TiSiGe (Fdd2), (010) surface, 6.5 Å film / DFT (LDA) (remark: doubtful: it includes the strain energy of another functional's geometry) / surface energy 2.10 J/m2
MnGa$_2$O$_4$ (C2/m), (110)-oriented surface, 11.5 Å thick film / DFT-r2SCAN (remark: not the ground state) / largest spin moment on one atom 4.319 μB
MgZrIrIn (F$\bar{4}$3m) / optB86b-vdW / mean electron effective mass 1.04 m_e
ordered AgInSe$_{0.5}$Te$_{1.5}$ (C2), I dopant on a Te site (site 1 of 2), 8.33% I-doped / DFT-r2SCAN / lattice constant a 14.16 Å / lattice constant b 6.465 Å / lattice constant c 6.444 Å / mean distance from the doped site to its 4 nearest neighbours 3.064 Å / change in volume per atom 1.706 %
CoSn$_4$ (I4$_1$/acd), (110)-oriented surface, 8.7 Å thick film / DFT-PBEsol / surface energy 0.78 J/m2
Mg2CdZn5O8 (Pm) / DFT (LDA) (remark: doubtful: it includes the strain energy of another functional's geometry) / formation energy -1.91 eV/atom
Mg$_2$YAu (Cmcm), (001)-oriented surface, 12.0 Å thick film / DFT-r2SCAN / work function 3.25 eV
Co$_2$Pt, (110) film, thickness ≈ 7 Å, indexed as {100} in the underlying cubic cell / DFT-PBEsol / density of states within about 0.2 eV of the Fermi level 1.136 states/eV per atom / spin polarisation near the Fermi level -61.41 % / largest spin moment on one atom 1.940 μB
Ti$_4$NbC$_3$N$_2$ (R$\bar{3}$m), neutral Nb monovacancy, cell size N$_{atoms}$ = 40 / HSE03 / density of states within about 0.4 eV of the Fermi level 0.198 states/eV per atom
ordered W$_{0.8}$Mo$_{0.2}$S$_{1.2}$Te$_{0.8}$ (Cm) / PET-MAD-S 1.6+D3(BJ) (machine-learned potential) / shear modulus (Hill average) 26.00 GPa / Young's modulus (Hill average) 64.78 GPa / Poisson's ratio (Hill average) 0.246
KAgF6 (R-3m), (11-20) surface, 7.7 Å film / DFT-r2SCAN / calculated smallest direct gap 1.885 eV
A15 Mo$_3$Sn (Pm$\bar{3}$n), Cu dopant on a Mo site, 1/24 substitution / DFT-HSE06 / substitution energy 1.32 eV
TiMo3 (Fm-3m), Ta substituting for Ti, 1 in 8 / DFT-r2SCAN / lattice constant a 6.301 Å / mean distance from the doped site to its 8 nearest neighbours 2.736 Å / change in volume per atom 0.497 %
HfTa$_2$Al$_2$, (100) film, film thickness ~11 Å, plane indexed on the ordered lattice, In replacing the outermost Al atoms / DFT-HSE06 / calculated band gap 0.00 eV
MnCo$_5$Ge$_3$ (P6$_3$/mcm), Zn dopant on a Co site (11-fold site), 1/20 substitution / DFT-r2SCAN (remark: not the ground state; doubtful: the cells may differ in a second way, such as a distortion that only some of them made, so their differences needn't come from the stated change) / substitution energy 0.33 eV
SrPdSb, (11-20) film, film thickness ~9 Å, plane indexed on the ordered lattice, P replacing the outermost Sb atoms / DFT-HSE06 / work function 3.43 eV